DFT results

compound	symmetry	theory	result
HfTaSb	Pnma	r2SCAN	calculated density 13.05 g/cm^3; formation energy with respect to competing phases 53 meV per atom; cohesive energy per atom 5.99 eV atom⁻¹; N(EF) 0.43 per eV per atom
BaFe3NiP12	R-3	r2SCAN	calculated density 5.01 g/cm^3; formation energy with respect to competing phases 28 meV per atom; cohesive energy per atom 4.10 eV atom⁻¹; N(EF) 0.02 per eV per atom
Cs2TlInSb2	P-1	r2SCAN+rVV10	calculated density 5.90 g/cm^3; formation energy with respect to competing phases -17 meV per atom; cohesive energy per atom 2.51 eV atom⁻¹
NaInSn2P4	I-4	r2SCAN	calculated density 3.92 g/cm^3; formation energy with respect to competing phases 103 meV per atom; cohesive energy per atom 3.12 eV atom⁻¹